Task: estimate the BLYP result for ScTeY (100) (space group P4/nmm) (film 12.6 angstroms in thickness).
Answer: DOS near E_F (about ±0.2 eV) 1.005 states/eV per atom

Q: What does DFT (LDA) give for V_Cd× (site 3 of 3) in Cd₃S₄TeZn₂ (space group Imm2) (30-atom supercell, referenced to the pure elements) (remark: doubtful: it includes the strain energy of another functional's geometry)?
A: The formation energy E_f is 3.88 eV.

Task: estimate the DFT-r2SCAN result for Au₄In₂Sb (space group R-3m).
Answer: volume 22.2 Å³/atom

Task: estimate the PET-OMat-S (machine-learned potential) result for Fe₂RuZr₃ (101) (space group P4/mmm) (film 9.0 angstroms in thickness).
Answer: γ_surf 2.24 J m⁻²

Task: estimate the DFT-HSE06 result for Eu_Ba in Ba₄Bi₃KO (space group Fmmm) (1 out of 16).
Answer: calculated HOMO-LUMO gap 1.304 eV, net magnetic moment of the simulation cell (spin only) 7 Bohr magnetons and largest on-site spin moment 6.819 Bohr magnetons

Q: What does optB88-vdW give for RuTi₃ (100) (space group Immm) (film 9.2 angstroms in thickness) (remark: doubtful: it includes the strain energy of another functional's geometry)?
A: The γ_surf is 2.55 J m⁻².

Task: estimate the DFT-PBEsol result for the (11-20) surface of MgBe2P2 (space group P-3m1) (12.7 Å film).
Answer: electron affinity (EA) 3.95 eV

Q: What does DFT-HSE06 give for a neutral Pd vacancy (next to 3 As, 8 Pd and 2 Pt) in PtPd8As2 (space group P-1) (33-atom cell)?
A: The DOS near E_F (about ±0.4 eV) is 0.479 states/eV per atom.

Task: estimate the DFT-PBEsol result for Au₄In (100) (space group I4/m) (film 9.9 angstroms in thickness).
Answer: WF 4.79 eV

Task: estimate the DFT (LDA) result for a neutral In vacancy in Ag4CuIn (space group P3m1) (24-atom cell, from the pure elements) (remark: doubtful: it includes the strain energy of another functional's geometry).
Answer: formation energy E_f 0.24 eV

Q: What does DFT-r2SCAN give for CuIr (100) (space group P4/nmm) (film 10.8 angstroms in thickness)?
A: The WF is 4.81 eV.

Task: estimate the HSEsol result for CuNi (100) (space group Pnma) (film 10.5 angstroms in thickness) (remark: doubtful).
Answer: magnetic moment per atom 0.41 μB/atom

Q: What does DFT-r2SCAN give for CdSTe₂Zn₂ (space group C222)?
A: The calculated VBM–CBM gap is 0.29 eV.

Q: What does BLYP give for Al₅Ir (space group I4/mcm)?
A: The DOS near E_F (about ±0.4 eV) is 0.315 states/eV per atom.

Q: What does MACE-MPA-0 (machine-learned potential) give for ScRe2 (space group P63/mmc)?
A: The enthalpy of formation is -0.34 eV/atom.

Task: estimate the MS2 result for AsCdCs₂K₂P (space group R3m) (remark: doubtful: it includes the strain energy of another functional's geometry).
Answer: enthalpy of formation -0.39 eV/atom

Task: estimate the r2SCAN+SOC result for Nb_Sc in rock-salt scandium monoselenide (space group Fm-3m) (1 out of 16) (remark: doubtful).
Answer: substitutional energy 2.70 eV

Task: estimate the DFT-r2SCAN result for V_Se× in NiAs-type magnesium selenide (cell size N_atoms = 36).
Answer: mean radial displacement of the defect's first coordination shell (positive outward) -0.102 Å and maximum atomic displacement in the host lattice 0.137 Å

Q: What does DFT-r2SCAN give for a (100)-oriented film of Ag₈Cu (~9 Å thick ({731} of the parent cubic lattice), outermost Ag replaced by Au)?
A: The calculated VBM–CBM gap is 0.00 eV.

Q: What does r2SCAN+D4 give for V_Cl× in BeCl₄Cu₂ (space group I-42m) (cell size N_atoms = 35)?
A: The calculated maximum gap around the Fermi energy is 2.802 eV and the calculated HOMO-LUMO gap is 0.050 eV.

Q: What does DFT-r2SCAN give for the (100) surface of Fe8Co2Si (space group C2/m) (13.7 Å film)?
A: The WF is 4.40 eV.

Q: What does DFT-PBEsol give for AgPd₃Ti₂ (110) (space group P4/mmm) (film 8.0 angstroms in thickness)?
A: The γ_surf is 1.85 J m⁻².

Task: estimate the DFT-r2SCAN result for Cu6In2SnSb (space group Pmm2).
Answer: lattice constant a 4.342 Å, b 5.245 Å, lattice parameter c 7.517 Å, ρ_calc 8.258 g/cc, average nearest-neighbor distance 2.550 Å and mean bond length at the Cu site for 11-fold coordination 2.767 Å

Task: estimate the DFT-r2SCAN result for a neutral Ga-on-Sc antisite (8-fold site) in Sc4PdCu2Ga (space group R-3m) (32-atom cell).
Answer: DOS near E_F (about ±0.4 eV) 0.635 states/eV per atom

Q: What does DFT-r2SCAN give for Ag_Nb in Al₂CNb₃ (space group P4₁32) (1 out of 12)?
A: The lattice constant a is 7.100 Å, the average distance from the dopant site to its 2 nearest neighbors is 2.304 Å and the volume change per atom is 0.227 %.

Task: estimate the vdW-DF2 result for a (10-10)-oriented film of GaLaNi₂ (slab thickness of about 11 Å, surface indexed in the ordered cell) (remark: doubtful).
Answer: DOS near E_F (about ±0.2 eV) 0.723 states/eV per atom

Task: estimate the MACE-MPA-0 (machine-learned potential) result for the (001) surface of NiSeS (space group P213) (11.3 Å film).
Answer: γ_surf 0.16 J m⁻²

Task: estimate the DFT-PBEsol result for CdGa₄In₃Zn₄ (space group I4mm).
Answer: enthalpy of formation 0.05 eV/atom

Q: What does DFT (LDA) give for a neutral K vacancy (8-fold site) in K4PbF6 (space group R-3c) (44-atom cell) (remark: doubtful: the cell's symmetry or starting geometry may have kept it from a lower structure)?
A: The largest on-site spin moment is 0.201 Bohr magnetons.

Task: estimate the r2SCANh result for Te_Se× in Mo₂S₂SeTe (space group R3m) (cell size N_atoms = 24).
Answer: calculated maximum gap around the Fermi energy 1.042 eV and calculated HOMO-LUMO gap 1.042 eV

Q: What does DFT-r2SCAN give for Zr4GaSi (space group P4/mcc)?
A: The lattice constant a is 6.670 Å, the lattice parameter c is 5.361 Å, the ρ_calc is 6.444 g/cc, the average nearest-neighbor distance is 2.779 Å and the minimum atomic pair distance r_min is 2.680 Å.

Task: estimate the PBEsol+SOC result for Re substituting for Al in AgAlO2 (space group P63/mmc) (1 in 8) (remark: doubtful: the moment doesn't fit the electron count, so bands are partly filled on this k-mesh).
Answer: net magnetic moment of the simulation cell (spin only) 2.251 Bohr magnetons, largest on-site spin moment 1.867 Bohr magnetons and maximum absolute m_orb over all atomic sites 0.006 Bohr magnetons